Calculated properties

Formula & Symmetry & Method & Remark & Result \\
\hline
LaSeCl & F$\bar{4}$3m & GW (G0W0 from PBE) & doubtful: the result may have an error that comes from the set-up or the analysis & lowest photon energy hν with α ≥ 10 μm⁻¹ 5.586 eV; reflectance R at λ = 589 nm 13.42 %; n(589 nm) 2.156; n(193 nm) 2.466; k (193 nm) 1.315 \\
Rb2NaAsCl6 & Fm-3m & evGW0@r2SCAN & - & lowest photon energy hν with α ≥ 10 μm⁻¹ 5.592 eV; reflectance R at λ = 589 nm 7.991 %; n(589 nm) 1.788; k (589 nm) 0.000; n(193 nm) 2.365; k (193 nm) 1.192 \\